[r2SCAN+rVV10] vitreous ZrO2, reaction Zr-O + H2S → Zr-SH + H-O of one molecule with one Zr-O bond, reaction product for a single bond of length 2.01 Å selected for low TS energy, target Zr bound to 6 O, departing O bound to 3 Zr at 99° and 151° from the bond (remark: a learned potential made the glass; other bonds change too; the attacked bond doesn't fully break): Bader charge on Zr at the site of attack = 2.63 e, partial charge (Bader) on the leaving O = -1.35 e, Bader charge on the S atom of the molecule = -0.81 e, q_Bader(transferred H) = 0.63 e
[r2SCAN+rVV10] amorphous Zr2Al2O7, reaction Zr-O + NH3 → Zr-NH2 + H-O of one molecule with one Zr-O bond, at one 2.03 Å bond picked for a low transition state and for a low product, with the attacked Zr bonded to 7 O, and the leaving O to 1 Al and 2 Zr at angles of 104° and 129° to the bond, with the molecule beside it, before it reacts (remark: a learned potential made the glass; other bonds change too): Bader charge on Zr at the site of attack = 2.66 e, partial charge (Bader) on the leaving O = -1.45 e, Bader charge on the N atom of the molecule = -1.41 e, q_Bader(transferred H) = 0.45 e